transition-state theory on rev-vdW-DF2//r²SCAN+rVV10 gives the reaction Hf(NMe2)4 → C8H23HfN4* + H* (by C-H scission; Hf(NMe2)4 = tetrakis(dimethylamido)hafnium) at a full inhibitor layer of 1,3-diisopropylimidazol-2-ylidene (bound by IiPr → C9H15N2* + ½ H2; 1.3 per nm²), less one molecule per cell, on bare W(110) surface (A = 1.48 nm², P = 10 Pa) (remark: not checked against measurements; an unconfirmed saddle; its electronic state is in doubt; with estimated vibrations) a log10 of the net rate per site in s⁻¹, ignoring competing reactions (150 °C) of 4.1, a log10 of the net rate per site in s⁻¹, ignoring competing reactions (250 °C) of 4.1 and a log10 of the net rate per site in s⁻¹, ignoring competing reactions (350 °C) of 4.0.